Calculated properties

When gaseous SiBr3I⁺ (doublet, cation of: tribromoiodosilane) is calculated with ωB97X-D3(BJ), the center-to-ligand d_min(Si–Br) is 2.131 Å, the longest Si(center)–Br(ligand) distance is 2.209 Å, the Si-I internuclear distance is 2.475 Å, the minimum Br-Si-Br angle is 114 °, the largest Br–Si–Br bond angle is 117 ° and the Br-Si-I bond angle (min.) is 82 °.